{"formula": "Ag3Bi2K3", "sg": "R-3m, #166", "xc": "HSE", "calculated E_gap [eV]": 1.48}
{"formula": "Ba6PdPt2Te", "sg": "C2/m, #12", "xc": "r2SCAN+rVV10", "calculated E_gap [eV]": 0.00}
{"formula": "Cs3Cu5O4", "sg": "C2/m, #12", "xc": "r2SCAN+rVV10", "calculated E_gap [eV]": 1.44}
{"formula": "thorutite (O6ThTi2)", "xc": "HSE", "calculated E_gap [eV]": 4.68}
{"formula": "O6PbSrTi2", "sg": "R3, #146", "xc": "DD-r2SCANH with spin-orbit coupling", "calculated E_gap [eV]": 3.89, "measured": "Pb0.5Sr0.5TiO3 (alloy): optical gap = 3.55 eV (film)"}
{"formula": "α-GaLiO2", "xc": "r2SCAN+rVV10", "calculated E_gap [eV]": 4.91, "measured": "GaLiO2 (orthorhombic, Pna21): band gap = 5.6 eV"}
{"formula": "Ba3N4W", "sg": "Pbca, #61", "xc": "HSE", "calculated E_gap [eV]": 2.92}
{"formula": "AcBrC", "sg": "C2/m, #12", "xc": "optB86b-vdW", "calculated E_gap [eV]": 0.00}
{"formula": "BaCuTe3Y", "sg": "Cmcm, #63", "xc": "HSE", "calculated E_gap [eV]": 1.17}
{"formula": "AgGaP2S6", "sg": "C2", "xc": "HSE", "calculated E_gap [eV]": 1.90}
{"formula": "FNZr", "sg": "R-3m, #166", "xc": "HSE", "calculated E_gap [eV]": 3.19}
{"formula": "AcGa3Pd", "sg": "Cmcm, #63", "xc": "r²SCAN", "calculated E_gap [eV]": 0.00}
{"formula": "LuNaO2", "sg": "I41/amd, #141", "xc": "HSE", "calculated E_gap [eV]": 5.73}
{"formula": "BeS2Sr", "sg": "I-42d, #122", "xc": "GW (G0W0 from r2SCAN)", "calculated E_gap [eV]": 4.38}
{"formula": "BaPoO3", "sg": "Pna21", "xc": "HSE", "calculated E_gap [eV]": 2.27}
{"formula": "BiCuO2", "sg": "C2/c, #15", "xc": "DD-r2SCANH with spin-orbit coupling", "calculated E_gap [eV]": 1.99}